With GGA-PBEsol, we obtain for nickeline (NiAs) (P63/mmc) (+1% biaxial strain in the (0001) plane) a ρλ along the c-axis of 8.000 10⁻¹⁶ Ω m², an energy relative to the unstrained structure of 2.076 meV atom⁻¹ and a mean biaxial stress (tension positive) of 2.316 GPa.
Calculations on rutile iridium dioxide (-2.4% biaxial strain parallel to (001)) with GGA-PBEsol yield a ρλ along the c-axis of 14.11 10⁻¹⁶ Ω m², an energy relative to the unstrained structure of 19.14 meV atom⁻¹ and a mean biaxial stress (tension positive) of -12.79 GPa.
With GGA-PBEsol, we obtain for trigonal TaMoCN (P3m1) a ρλ along the c-axis of 22.93 10⁻¹⁶ Ω m².
Calculations on tetragonal ordered Hf0.5Zr0.5C (P4/mmm) (using the HfTaC2 cell parameters) with r²SCAN yield a ρλ along the c-axis of 30.34 10⁻¹⁶ Ω m².
With GGA-PBEsol, we obtain for LaCo2B2 (I4/mmm) a ρλ along the c-axis of 10.71 10⁻¹⁶ Ω m².
With GGA-PBEsol, we obtain for tetragonal NaAlSi (P4/nmm) (+2% biaxial strain parallel to (001)) (remark: doubtful) a ρλ along the c-axis of 824.3 10⁻¹⁶ Ω m².
Calculations on D022 tantalum trialuminide (I4/mmm) with r²SCAN yield a ρλ along the c-axis of 42.24 10⁻¹⁶ Ω m².
With GGA-PBEsol, we obtain for C15 HfW2 (Fd-3m) (under uniaxial strain of -1% in the [111] direction) a ρλ along the c-axis of 14.35 10⁻¹⁶ Ω m², an energy relative to the unstrained structure of 1.570 meV atom⁻¹ and a σ (uniaxial, tension positive) of -2.798 GPa.
Calculations on tetragonal osmium dioxide (P4_2/mnm) (+1% biaxial strain parallel to (001)) with GGA-PBEsol yield a ρλ along the c-axis of 14.66 10⁻¹⁶ Ω m², an energy relative to the unstrained structure of 3.256 meV atom⁻¹ and a mean biaxial stress (tension positive) of 4.490 GPa.
Calculations on hexagonal W2VN3 (P-6m2) (using the Nb2VN3 cell parameters) with GGA-PBEsol yield a ρλ along the c-axis of 7.038 10⁻¹⁶ Ω m².
Calculations on hexagonal beryllium (P6_3/mmc) (uniaxial strain ∥ [0001]: +2.4%, transverse dimensions constant) with GGA-PBEsol yield a ρλ along the c-axis of 29.45 10⁻¹⁶ Ω m² and a σ (uniaxial, tension positive) of 8.865 GPa.
With AM05, we obtain for hexagonal aluminum diboride (P6/mmm) a ρλ along the c-axis of 6.773 10⁻¹⁶ Ω m².